Simulation summary

## Cd3Hg2S4Se [R3m]
PET-OMat-S (machine-learned potential) results
remark: without LO-TO splitting
ω_max(Γ): 274 cm⁻¹

## Zn4MgS4Se [Imm2]
r²SCAN results
remark: without LO-TO splitting
ω_max(Γ): 401 cm⁻¹

## CuAgSb2S4 [I-42m]
GGA-PBEsol results
remark: without LO-TO splitting
ω_max(Γ): 247 cm⁻¹

## Ru5Pt [P-62m]
GGA-PBEsol results
remark: without LO-TO splitting
ω_max(Γ): 260 cm⁻¹